DFT results

A substitutional tin dopant adjacent to an interstitial hydrogen atom (Sn(Si)–H(i)) in c-Si (charge 0, spin 1/2, about C3v symmetry, nucleus: H with 1 Si at 1.56 Å, part of the defect, 4.39 Å from the atom with the most spin) was studied in HSE06 (remark: this charge is never the stable one; sensitive to the k-mesh; rough, as it's sensitive to the k-mesh), where its ¹H isotropic hyperfine coupling constant equals 165 MHz and its ¹H dipolar hyperfine coupling T (A∥ = a_iso + 2T) equals 0.21 MHz. Within r2SCAN+rVV10, a singly coordinated O bonded to one Hf near the a-HfO2/monolayer WS2 interface (1.4 Å into the amorphous HfO2 from interface 1, total charge 0, reaction: O-H + H′2 → O-H′ + HH′) (remark: one path at one site in one model; more than one step, with one saddle converged; not checked against measurements) is found to have a saddle-point energy measured from the neutral passivated site and a gas-phase H2 molecule at infinite separation of 1.56 eV. A C atom (in CH3; bonded to 3 H, and to 3 Co of the surface; one of 2 alike) of reacted InMe3 (split into CH3In (on Co) and 2 × CH3 (on Co)) on bare Co(0001) surface (coverage 1.19 × 10¹⁴ cm⁻²) was studied in PBEsol ΔSCF on r2SCAN+rVV10 geometries (remark: not checked against measurements; other products may be lower), where its C 1s core-level shift (CLS) referenced to C with 3 H and one In as bonded neighbors in the free TMIn molecule, corrected by adding the work function of the adsorbate-free surface equals -0.36 eV. Within PBE0-D3(BJ)//ωB97X-D3(BJ), the gas-phase ion-pair formation e⁻ + FeI2(CO)2 → FeI2(CO)⁻ + CO⁺ + e⁻ (remark: not checked against measurements; a ground state's spin is unsure) is found to have an Eth (thermochemical, 0 K) of 11.83 eV. Within transition-state theory on ωB97M-V//r2SCAN+rVV10, the reaction N-H* + Hf(NMe2)4 → N-Hf(NMe2)3* + HNMe2 (first ligand exchange) on aminated monoclinic HfO2(001), with 3.8 bridging NH2 and 3.8 bridging OH per nm² (cell cross-section 1.06 nm² parallel to the surface) (remark: r2SCAN+rVV10 missed its lab check on barriers) is found to have a lg(k/s⁻¹), adsorbed state → TS, at 100 °C of 3.2, a lg(k/s⁻¹), adsorbed state → TS, at 200 °C of 5.2, a lg(k/s⁻¹), adsorbed state → TS, at 300 °C of 6.5 and a lg(k/s⁻¹), adsorbed state → TS, at 400 °C of 7.4. the Si-Ge bond-breaking step in wet etching of SiGe (modeled by the SiH3-GeH3 cluster) by liquid water (direct reaction in pure water with 3 more waters included explicitly, no intermediate adduct) was studied in DLPNO-CCSD(T)/CBS//B3LYP-D4 plus ωB97M-V/SMD solvation (remark: this method missed its lab check), where its G_rel of the reactant complex (RC) at 25 °C, with the infinitely separated reactants set to zero equals 23.3 kJ/mol, its Gibbs energy of the first transition state relative to the separated reactants (Si-O forms, Si-Ge breaks and 2 H transfers, 25 °C) equals 121.2 kJ/mol, its G(intermediate) − G(separated reactants) at 25 °C (bond broken, new group on the center) equals 100.9 kJ/mol and its ΔGPC relative to isolated reactants (T = 25 °C) equals -36.5 kJ/mol. SiF3I* dissociation to SiF3* and I* on NiSi(010) with mixed Ni/Si termination (indexed with b < a < c) was studied in RPBE//rev-vdW-DF2, where its transition-state energy relative to the gas-phase reactant equals 0.64 eV. An In atom (bonded to 5 O; to 6 O without the defect; 2.35 Å from the defect) at an O vacancy holding one H (charge +1; as H on metal; the missing O was bonded to 3 In and 1 Ga; nearest metals Ga at 1.8 Å, In at 2.2 Å, In at 2.3 Å, In at 2.3 Å and In at 3.4 Å) in amorphous In-Ga-Zn-O (In:Ga:Zn = 5:1:3) was studied in LAK on r2SCAN geometries (remark: such values missed their lab check, which had only other elements; a learned potential made the glass), where its ¹¹⁵In nuclear quadrupole coupling constant (C_Q) equals 146 MHz. Within a mean-field microkinetic model on r2SCAN+rVV10//rev-vdW-DF2 (worse than guessing on published processes), thermal ALD of NiAl on Al/Ni-terminated NiAl(110) using Ni(CH2CHCH2)2, Al(CH3)2Cl and H2 in sequence (doses: 10 Pa for 2 s then 100 Pa for 10 s then 100 Pa for 10 s, with 5 s purges) (remark: this model missed its lab check; growth from the precursor alone may be false; the model has no sink for the precursor's carbon, so any that stays limits growth; self-limited growth, off the film's composition, with solid C favoured) is found to have a net Al deposition per ALD cycle at 300 °C of 3.1 atoms/nm² and a net Ni deposition per ALD cycle at 300 °C of 1.7 atoms/nm². near-interfacial oxygen vacancy in the Al2SiO5/GaN(0001) system (5.0 Å into the amorphous Al2SiO5 from interface 1, the Ga face, (0001), of GaN against Al2SiO5, total charge +1, reaction: H in the O vacancy → the vacancy + H on a nearby anion) was studied in r2SCAN + transition-state theory with a kT/h prefactor (remark: one path at one site in one model; not checked against measurements), where its log10(k_forward [s⁻¹]), ZPE included, at 125 °C equals -19.3 and its log10(k_forward [s⁻¹]), ZPE included, at 400 °C equals -5.9. Within rev-vdW-DF2, SiMe3Cl adsorbed on bare TiN(111), ending in Ti (coverage 1.08 per nm², reacted: split into SiC2H4 (on Ti), 3 × H (on Ti), CH2 (on Ti) and Cl (on Ti), 1 Si-C, 1 Si-Cl and 3 C-H bonds opened) (remark: the same calculation in r2SCAN+rVV10 missed its lab check; other products may be lower) is found to have a ΔE_ads, reactive, from the gas phase (exothermic < 0) of -8.53 eV. Within PBEsol, AlN (wurtzite), La content 8.33% of cation sites ((0001) film, +2% biaxial strain, one Al44La4N48 SQS, lowest-barrier unconstrained switching path found, 48 f.u.) (remark: not checked against measurements) is found to have a polarization switching barrier of 58.4 meV per formula unit. Within rev-vdW-DF2//r2SCAN+rVV10, the reaction [C5H7N2]* + Ru(tmm)(CO)3 → [C5H7N2]Ru(tmm)(CO)2* + CO (Ru(tmm)(CO)3 = tricarbonyl(trimethylenemethane)ruthenium) at a full inhibitor layer of 1,3-dimethylimidazol-2-ylidene (bound by IMe → C5H7N2* + ½ H2; 3.8 per nm²), less one molecule per cell, on pristine Ru(0001) (cell footprint 1.57 nm²) (remark: not checked against measurements; the top may be a constrained point on the way into the layer) is found to have a TS energy relative to separated reactants of 1.17 eV. An O atom (bonded to 1 In and 3 Zn at 1.89 to 2.21 Å) in amorphous InZnO_x (In/Zn = 1/3) (melt-quench model no. 2, without defects) was studied in LAK on r2SCAN geometries (remark: such values missed their lab check; a learned potential made the glass), where its electric quadrupole coupling constant C_Q of the O-17 nucleus equals 3.20 MHz. Nitrogen substituting for selenium (N(Se)) in cristobalite-like GeSe2 in I-42d was studied in r2SCAN+rVV10 with HSE06 band edges + a polaron self-interaction correction (remark: such peaks were too low in GaN; this method missed its lab check on levels), where its free-to-bound emission peak (radiative electron capture, initial q = 0) equals 1.44 eV. A Zn atom (bonded to 4 O; 2.64 Å from the defect) at interstitial H (charge -1; as a hydroxyl; nearest metals Zn at 2.5 Å, In at 2.6 Å, Zn at 2.6 Å, In at 3.0 Å and Zn at 3.0 Å) in amorphous InGaZnO4 of low density (4.75 g/cm³) was studied in LAK on r2SCAN geometries (remark: such values missed their lab check; a learned potential made the glass; it may ionize in a larger cell; metals trap two of the electrons, and in HSE06 such forms are almost never as stable as charge +1), where its ⁶⁷Zn C_Q equals 26.1 MHz.